Calculated properties

At the CCSD(T)//PBE0-D3(BJ) level, the gas-phase reaction SiF3(O2CH) → SiF3 + O2CH (remark: not checked against measurements; a large T1 diagnostic; the program warned about an electronic state) shows a BDE at 298 K of 535.4 kJ/mol.
At the CCSD(T)//PBE0-D3(BJ) level, the gas-phase reaction ZrCl3(O2CH) → ZrCl3 + O2CH (remark: not checked against measurements; a large T1 diagnostic; the program warned about an electronic state) shows a BDE at 298 K of 517.1 kJ/mol.